compound  symmetry  system  theory  remark  calculated least direct gap [eV]  measured
YGG garnet  -  -  SCAN  -  4.15  band gap = 6.6 eV (garnet, 298 K)
CsYTe<sub>3</sub>O<sub>8</sub>  No. 148  at the r2SCAN geometry  PBEsol-1/2  -  4.63  -
Rb<sub>3</sub>Nb<sub>2</sub>AsSe<sub>11</sub>  No. 9  at the r2SCAN+rVV10 geometry  an optimally tuned hybrid with spin-orbit coupling  -  2.31  -
zincblende beryllium monosulfide  No. 216  -  HSEsol  -  6.75  -
vacancy-ordered double perovskite Rb2SnBr6  Fm-3m  -  HSE06  -  2.61  -
bismoclite (bismuth(III) oxychloride)  -  -  rev-vdW-DF2  -  2.93  smallest direct gap = 3.5 eV (298 K, optical absorption)
2H-tungsten(IV) selenide  No. 194  at the r2SCAN+rVV10 geometry  QSGW with the vertex  -  1.85  smallest direct gap = 1.73 eV (2H)
T′-neodymium copper oxide  No. 139  -  r²SCANh  4f levels left out  2.12  -